DFT results

When Ba8Pb2AsP in Amm2, no. 38 is calculated with MACE-MPA-0 (machine-learned potential), the ΔEf is -0.6 eV per atom.
When GeSi3O8 in Immm is calculated with MACE-MPA-0+D3(BJ) (machine-learned potential), the ΔEf is -2.6 eV per atom.
When PbGeSSe in P4/mmm, no. 123 is calculated with LAK (remark: doubtful: it includes the strain energy of another functional's geometry), the ΔEf is -0.3 eV per atom.
When β-germanium telluride is calculated with PET-OMat-S (machine-learned potential), the ΔEf is -0.1 eV per atom. In experiments on GeTe (R3m), the formation enthalpy is -33.5 kJ/mol.
We ran GGA-PBE on CuScO2 in R3m and found that its ΔEf is -2.1 eV per atom.
We ran PBE+D3(BJ) on Ge3Si3N8 in C2, no. 5 (remark: doubtful: it includes the strain energy of another functional's geometry) and found that its ΔEf is -0.6 eV per atom.
We ran LDA on Cs2Co3N2S in P6/mmm, no. 191 and found that its ΔEf is 0.3 eV per atom.
When Ga5AlSb6 in Cm, no. 8 is calculated with LDA (remark: doubtful: it includes the strain energy of another functional's geometry), the ΔEf is -0.1 eV per atom.
We ran GGA-PBE on In2Al2SbAs2P in Pmm2, no. 25 and found that its ΔEf is -0.3 eV per atom.
When Sr2MgWO6 (strontium magnesium tungstate) in Fm-3m, no. 225 is calculated with LDA (remark: doubtful: it includes the strain energy of another functional's geometry), the ΔEf is -3.1 eV per atom.
When FeTaO4 in P2/c is calculated with r²SCAN, the ΔEf is -2.5 eV per atom.
When In2AlGaO6 in Cm, no. 8 is calculated with MACE-MPA-0 (machine-learned potential), the ΔEf is -2.1 eV per atom.
When ZnMnTe2 in Pmmm, no. 47 is calculated with PET-OMat-S (machine-learned potential), the ΔEf is -0.1 eV per atom.
When In4SbP3 in P-43m, no. 215 is calculated with LDA (remark: doubtful: it includes the strain energy of another functional's geometry), the ΔEf is -0.1 eV per atom.
When HfTiTaN3 in P-3m1, no. 164 is calculated with GGA-PBEsol, the ΔEf is -1.7 eV per atom.
We ran r²SCAN on Ba2ZnGeO5 in Pmm2, no. 25 and found that its ΔEf is -2.2 eV per atom.
When CuInSSe in Pmm2, no. 25 is calculated with MACE-MPA-0 (machine-learned potential), the ΔEf is -0.5 eV per atom.
When Cd6S5Se in P3m1, no. 156 is calculated with PET-MAD-S 1.6 (machine-learned potential), the ΔEf is -0.8 eV per atom.
We ran GGA-PBE on cubic perovskite potassium lead tribromide in Pm-3m, no. 221 and found that its ΔEf is -1.3 eV per atom.
We ran GGA-PBE on SmTiFe11 in Imm2, no. 44 and found that its ΔEf is -0.1 eV per atom.
When ZnGeO2 in P4mm, no. 99 is calculated with LDA, the ΔEf is -1.2 eV per atom.
We ran GGA-PBE on CsCuO in Cmcm, no. 63 and found that its ΔEf is -1.0 eV per atom.
We ran r²SCAN on AuCuIn4 in I422, no. 97 (remark: doubtful: it includes the strain energy of another functional's geometry) and found that its ΔEf is -0.1 eV per atom.
When WZr2TaSi4 in Pmmm is calculated with PET-OMAD-S (machine-learned potential), the ΔEf is -0.3 eV per atom.
When CdIn2Se2Te2 in Ama2, no. 40 is calculated with LDA (remark: doubtful: it includes the strain energy of another functional's geometry), the ΔEf is -0.4 eV per atom.
When 1T-SnSSe is calculated with PET-OMat-S+D3(BJ) (machine-learned potential), the ΔEf is -0.4 eV per atom.
When NbTaMo2 in P4/mmm, no. 123 is calculated with GGA-PBEsol, the ΔEf is -0.2 eV per atom.
When Ge2SSe in P1, no. 1 is calculated with rVV10, the ΔEf is -0.3 eV per atom.
We ran GGA-PBEsol on HfMo2N3 in P-6m2, no. 187 and found that its ΔEf is -0.9 eV per atom.
When HfSiC2 in P3m1, no. 156 is calculated with MACE-MPA-0+D3(BJ) (machine-learned potential), the ΔEf is -0.1 eV per atom.
We ran SevenNet-0 (machine-learned potential) on Li2CaSiO4 (lithium calcium silicate) in I-42m, no. 121 and found that its ΔEf is -2.7 eV per atom.
When CsLiTaNbO6 in R3m is calculated with SevenNet-l3i5+D3(BJ) (machine-learned potential), the ΔEf is -2.4 eV per atom.